Computed values

formula, symmetry, functional, total magnetic moment per atom [Bohr magnetons per atom]
Sc2HfPd, P4/mmm, r²SCAN, 0.00
Ba2Cu2PuSe5, C2/m, r2SCAN+rVV10, 0.00